RPBE + transition-state theory with a kT/h prefactor gives a Si dangling bond with mixed back-bonding (two C, one N) near nitrided-SiO2-covered 4H-SiC(11-20) (0.6 Å into the 4H-SiC from interface 1, total charge 0, reaction: Si-H + H2O → Si-OH + H2) (remark: one path at one site in one model; not checked against measurements) a lg(kf/s⁻¹), ZPE-corrected, at 125 °C of 3.2, a lg(kf/s⁻¹), ZPE-corrected, at 400 °C of 7.4, a log10 of the ZPE-corrected reverse rate constant in s⁻¹ at 125 °C of -4.1 and a log10 of the ZPE-corrected reverse rate constant in s⁻¹ at 400 °C of 3.1.
ωB97M-V//ωB97X-D3(BJ) predicts that gaseous IrClBr2 (name: dibromochloroiridium) (remark: a ground state's spin is unsure) has an Ir 5d contribution to the orbital occupied by the extra electron at the optimized anion geometry of 68 %, a Br 4p contribution to the orbital occupied by the extra electron at the optimized anion geometry of 19 %, a Cl 3p contribution to the orbital occupied by the extra electron at the optimized anion geometry of 10 % and an excess-electron orbital RMS radius (optimised anion) of 1.8 angstrom.
scalar-relativistic r²SCAN predicts that the Cr–Te pair (neutral atoms, isolated) (different orbitals for different spins, lowest state found) has a spin-squared expectation value ⟨S²⟩ at 1.3 Å of 12.02, a spin-squared expectation value ⟨S²⟩ at 1.4 Å of 12.02, a spin-squared expectation value ⟨S²⟩ at 1.5 Å of 12.02, a spin-squared expectation value ⟨S²⟩ at 1.6 Å of 6.11, a spin-squared expectation value ⟨S²⟩ at 1.8 Å of 6.17 and a spin-squared expectation value ⟨S²⟩ at 2 Å of 6.29.
RPBE on r²SCAN+rVV10 geometries gives one Zn atom on free-standing pristine hexagonal bilayer SiO2 (remark: the same calculation in r2SCAN+rVV10 missed its lab check) an Eb at the lowest-energy site, relative to the free atom (positive = bound) of -0.12 eV and a transition-state energy for penetration relative to the free atom of 1.77 eV.
rev-vdW-DF2 predicts that SiH3 adsorbed on Co/Si-terminated CoSi(100) (1.17 nm² of surface per periodic cell) (remark: not checked against measurements; at best metastable in rev-vdW-DF2) has a ΔEf per adsorbate at 7.7 nm^-2 vs. SiH4(g) and H2(g), mean of -0.67 eV and a ΔEf per adsorbate at 10.2 nm^-2 vs. SiH4(g) and H2(g), mean of -0.10 eV.
transition-state theory on ωB97M-V//r²SCAN+rVV10 with a CCSD(T) cluster correction predicts that the etch step (*NH)3SiF + H2O(g) → (*NH)2SiF(OH) + *NH2 (H2O breaking the Si-N back bond; NH in place of three of the site's O neighbours) on α-cristobalite SiO2(101) with 4.9 single Si-OH groups per nm² (simulation cell with a 1.63 nm² cross-section parallel to the surface) (remark: r2SCAN+rVV10 missed its lab check on barriers) has a log10 of the rate per empty site in s⁻¹ for gas-phase reactant at 1 Torr crossing the barrier at 25 °C of -15.1, a log10 of the rate per empty site in s⁻¹ for gas-phase reactant at 1 Torr crossing the barrier at 250 °C of -8.0, a log10 of the rate per empty site in s⁻¹ for gas-phase reactant at 1 Torr crossing the barrier at 600 °C of -4.1, a common logarithm of the elementary-step rate constant in s⁻¹ at 25 °C, referenced to the adsorbed state of -14.5, a common logarithm of the elementary-step rate constant in s⁻¹ at 250 °C, referenced to the adsorbed state of -3.1 and a common logarithm of the elementary-step rate constant in s⁻¹ at 600 °C, referenced to the adsorbed state of 2.9.
r²SCAN+rVV10 gives (Ga, Y)-codoped w-AlN with Ga on 8.33% and Y on 8.33% of cation sites (fully relaxed Al40Ga4Y4N48 supercell, one special quasi-random structure) a clamped static relative permittivity perpendicular to the c axis of 8.66 and a c-axis static dielectric constant, strain-clamped of 10.16.
LAK on r²SCAN+rVV10 geometries predicts that 2H-MoSe2 (P63/mmc) with 12.5% of the Mo atoms replaced by Re (2.0×10²¹ cm⁻³) (neutral dopants periodically arranged in the layered bulk, cell fixed to the undoped r2SCAN+rVV10 one, spin-orbit interaction omitted) (remark: not checked against measurements) has a number of free electrons per dopant atom of 1.